Computed values

## CsSnBi [P6<sub>3</sub>mc]
optB86b-vdW results
remark: doubtful: it includes the strain energy of another functional's geometry
formation energy from the elements: -0.34 eV/atom

## WAg [Cmme]
hybrid DFT (HSE06) results
remark: doubtful: it includes the strain energy of another functional's geometry
formation energy from the elements: 0.40 eV/atom